DFT results

Crystal	Space group	System	Method	Remark	Result
tetragonal vanadium platinum silicide (V₂PtSi₂)	P4/mbm	(100)-oriented surface, slab thickness = 6.2 Å	r2SCAN meta-GGA	-	computed band gap 0.0 eV
triclinic ScSeS	P1̄	(100)-oriented surface, slab thickness = 11.2 Å	HSE06 hybrid DFT	-	computed minimum direct band gap 1.585 eV
BeCdSe2	Pmc21	(010) surface, 13.9 Å film	HSE06 hybrid DFT	-	surface energy 0.4 J/m^2
rhombohedral hafnium niobium molybdenum nitride (HfNb₄MoN₆)	R3	-	PET-OMat-S (machine-learned potential)	-	bulk modulus 318 GPa
hexagonal MoTaS₂Se₂	P6̄m2	-	vdW-DF-cx	-	N(E) within ~0.4 eV of E_F 0.453 states/eV per atom
orthorhombic ordered Cd₀.₁₂₅Zn₀.₈₇₅O	Pmm2	neutral zinc vacancy (VZn) (site 4 of 4), 32-atom simulation cell	r2SCAN+D3(BJ)-ATM	doubtful: the moment doesn't fit the electron count, so bands are partly filled on this k-mesh	net magnetic moment of the simulation cell (spin only) 1.839 μB; largest atomic spin magnetic moment 0.361 μB
ScRhTe	F-43m	Pd substituting for Rh, 1 in 8	HSE06 hybrid DFT	doubtful: it includes the strain energy of another functional's geometry	substitutional energy 1.3 eV
tetragonal MgZr₉In₂ intermetallic	P4/mmm	-	r2SCAN meta-GGA	-	a 4.470 Å; c-axis lattice parameter 13.41 Å
orthorhombic strontium calcium gold silicide (SrCaAuSi₃)	Fmmm	neutral calcium vacancy (VCa), 24-atom simulation cell	r2SCAN meta-GGA	-	mean outward displacement of first-shell atoms from the defect site 0.034 Å; maximum displacement of a host atom from its unrelaxed position 0.091 Å
GdHg	Pm-3m	(110) surface, 13.1 Å film	DFT (PBEsol)	-	average nearest-neighbor distance 3.157 Å; slab thickness d between the centres of the outermost atoms 10.40 Å; closest atom–atom distance 3.147 Å
Ga7PAs2Sb4	Imm2	-	DFT-LDA	-	computed HOMO-LUMO energy gap ΔE_HL 0.000 eV
cubic potassium manganese hydride (K₂MnH₆)	Fm3̄m	(110)-oriented surface, slab thickness = 5.7 Å	DFT (PBEsol)	-	surface energy 0.2 J/m^2